Calculated properties

reaction Me-amd* → CH3NC(CH3)NCH2* + H* on Ru(10-15) precovered with 3.0 O per nm², 1.35 nm² cell, Me-amd: N,N'-dimethylacetamidinate
functional: harmonic transition-state theory on r²SCAN+rVV10//rev-vdW-DF2
remark: the same calculation in rev-vdW-DF2 missed its lab check on clean surfaces' barriers
log10 of the forward rate constant in s⁻¹ (200 °C): 8.3
log10 of the forward rate constant in s⁻¹ (300 °C): 9.1
log10 of the forward rate constant in s⁻¹ (400 °C): 9.7
log10 of the backward rate constant in s⁻¹ (300 °C, per site at unit coverages): 7.9

GaP, oxygen-for-phosphorus substitution adjacent to a silicon-for-gallium substitution, charge +1, spin 1/2, about Cs symmetry, nucleus: O with 1 Si at 1.64 Å and 1 Ga at 2.00 Å, part of the defect, 2.96 Å from the atom with the most spin
functional: PBEsol on HSE06 geometries
remark: this charge is never the stable one
isotropic ¹⁷O hyperfine coupling a: -144 MHz
axial ¹⁷O hyperfine coupling b (A∥ = a + 2b): -4.23 MHz
quadrupole coupling eQVzz/h of ¹⁷O: -4.98 MHz
net spin on the atom (in its Voronoi cell): 0.084 electrons

rutile SnO2 in P42/mnm, Ga on Sn's site, charge +1, no free-carrier scattering, averaged over directions
functional: r²SCAN + T-matrix and Boltzmann transport
remark: this method missed its lab check on dopants that give free carriers; the defect's scattering is probably a little low
lattice thermal conductivity at 300 K (1e17 defects/cm³): 47.1 W/(m K)
lattice thermal conductivity at 300 K (1e18 defects/cm³): 46.8 W/(m K)
lattice thermal conductivity at 300 K (1e19 defects/cm³): 44.2 W/(m K)
lattice thermal conductivity at 300 K (1e20 defects/cm³): 31.4 W/(m K)
lattice thermal conductivity at 300 K (1e21 defects/cm³): 13.4 W/(m K)

AlSc in Pm-3m, no. 221, germanium-for-scandium substitution, rich limits from the elemental reference phases or the onset of spontaneous vacancy formation, neglecting secondary compound phases
functional: optB86b-vdW on r²SCAN geometries
remark: not checked against measurements
solution energy (Sc-rich, Ge from bulk Ge): 1.31 eV
solution energy (Al-rich, Ge from bulk Ge): 0.35 eV

monoclinic HfO2 (P21/c) alloyed with Y and Mo at 6.25% and 3.12% of the metal sites, respectively, zero external stress, random alloy modelled by one Hf29Y2MoO64 SQS
functional: DFT (PBEsol)
mean static permittivity (at fixed strain): 19.1
lowest principal static permittivity (at fixed strain): 15.4
middle principal static permittivity (at fixed strain): 19.9
highest principal static permittivity (at fixed strain): 22.2

a-Ga-Zn-O (cation ratio Ga:Zn = 1:2), O atom (neighbours Ga at 1.88 Å (which has 4 O), Ga at 1.88 Å (4 O), Zn at 2.04 Å (3 O); 3.13 Å from the defect) at an O vacancy with one H 2.4 Å away (charge -1; as H on metal; the missing O was bonded to 1 Ga and 3 Zn; the metals nearest to the vacant site are Zn at 1.6 Å, Ga at 1.8 Å, Zn at 2.0 Å, Zn at 2.5 Å and Zn at 3.5 Å)
functional: LAK on r²SCAN geometries
remark: such values missed their lab check; a learned potential made the glass; metals trap two of the electrons, and in HSE06 such forms are almost never as stable as charge +1
quadrupole coupling C_Q of ¹⁷O: 4.24 MHz
field-gradient asymmetry η: 0.65

V_O + 2 N (replacing 2 O beside the vacancy) near the a-InGaZnO4/a-SiO2 interface (model no. 2), 1.3 Å from interface 2 on the amorphous InGaZnO4 side
functional: HISS
remark: one site in one model; a metastable level in HSE06; the glass itself may hold the carrier; a nearby site is lower; a lower state of another sort isn't counted; the defect moves or rebonds away from this site; includes a wider rearrangement of the stack; the same calculation in HSE06 missed its lab check
transition level above valence band of amorphous InGaZnO4 (+3/+2): 2.97 eV

rearranged F-bearing amorphous HfO2 surface at an adsorbed HF coverage of 6.7 nm⁻², 1.20 nm² supercell
functional: RPBE//r²SCAN+rVV10
remark: a rebuilt layer, which a real surface needn't reach; one patch of a glass that a learned potential made
shift of the vacuum level from the unmodified surface (against the potential deep in the slab): -0.32 eV

a bilayer of GaSe-type GaInTe2 (Te-Ga-In-Te from the bottom) in AbbA CbbC stacking, sites lettered from the bottom, anions in capitals
functional: rev-vdW-DF2
remark: not checked against measurements
electrostatic potential step (vacuum above minus below): -189.8 mV
interlayer shear mode of rigid layers: 13.8 cm-1
interlayer breathing mode of rigid layers: 19.8 cm-1

gaseous Ti(C5Me5)(OMe)2, name: dimethoxo(pentamethylcyclopentadienyl)titanium
functional: binary-encounter-Bethe (BEB) theory on G0W0 levels//ωB97X-D3(BJ)
remark: not checked against measurements
peak total electron-impact ionization cross section: 41.3 Å²
electron energy at the peak of the ionization cross section: 74 eV

InP, boron interstitial defect, charge state +1
functional: r²SCAN + T-matrix
remark: not checked against measurements; the defect's scattering is probably a little low; a charged defect's resonance can depend on the cell's size
lowest resonant phonon-scattering frequency (sharp or broad, from the scattering phase shifts): 1.5 THz

4H-SiC in P63mc, Cl on C's site next to interstitial F, 4H polytype, charge +1, spin 1/2, on the hexagonal site of C, about C1 symmetry, nucleus: C with 4 Si at 1.86 to 1.90 Å, 4.38 Å from the atom with the most spin
functional: r²SCAN on HSE06 geometries
remark: in a test radical the isotropic part was over 25% off the all-electron value
isotropic ¹³C hyperfine coupling a: 29.7 MHz
axial ¹³C hyperfine coupling b (A∥ = a + 2b): 0.97 MHz

bare wurtzite ZnO(10-10), C atom (in C4H13N2Si; bonded to 3 H and N; one of 4 alike) of the adsorbed product of the step SiH(NMe2)3 → SiH(NMe2)2* + NMe2*, coverage 0.75 per nm²
functional: HSE06 ΔSCF on r²SCAN+rVV10 geometries
remark: not checked against measurements; the product may have lower forms
core-level C 1s binding-energy shift (relative to C bonded to 3 H and N in gaseous SiH(NMe2)3): 0.73 eV

polar orthorhombic (Pca21) ZrO2 with Mg on 3.12% of the cation sites and W on 3.12% of the cation sites, stress-free, one quasi-random Zr30MgWO64 cell
functional: HSE06 on r²SCAN+rVV10 geometries
remark: not checked against measurements
calculated band gap (counting any defect levels): 3.88 eV

GaN, phosphorus-for-nitrogen substitution adjacent to a gallium interstitial, charge +3, Cs symmetry, local vibrational mode: the 3rd highest of 3, in a phonon gap
functional: r2SCAN meta-GGA
remark: its lab check passed, but had no case like this
harmonic wavenumber: 414 cm-1

bare Rh(111), band of the antisymmetric Rh-N stretch of N bonded to two C and two Rh (mixed with the skeletal bend at N bonded to two C and two Rh; one mode per cell) at the reacting site before the step NMe2* + H* → HNMe2 (earlier: HNMe2 dissociates at a bond to H), 1.0 nm² cell
functional: r²SCAN+rVV10
remark: such values missed their lab check in r2SCAN+rVV10
harmonic wavenumber: 446 cm-1
harmonic wavenumber with D in place of H: 403 cm-1